formula; system; functional; remark; ferroelectric switching barrier [meV per 4-atom cell]
single-layer GeSe with the SnS-type structure; fixed-cell homogeneous polarization reversal path at a biaxial strain of +4%; r2SCAN+rVV10; not checked against measurements; 471.76
an SnS-type monolayer of GeS; at +4% strain along the armchair axis with the other axis held, uniform polarization reversal at fixed lattice; PBEsol; not checked against measurements; 166.43
single-layer SnSe with the SnS-type structure; at -2% strain along the armchair axis with the other axis held, uniform polarization reversal at fixed lattice; r²SCAN; not checked against measurements; 80.20
single-layer SnTe with the SnS-type structure; fixed-cell homogeneous polarization reversal path at a biaxial strain of -1%; HSE06 on r2SCAN+rVV10 geometries; "not checked against measurements; rough at this method's coarser settings; not at this method's own saddle"; 7.33
one-monolayer-thick SnS nanosheet adopting the SnS structure type; fixed-cell homogeneous polarization reversal path at a biaxial strain of +4%; PBEsol; not checked against measurements; 15.37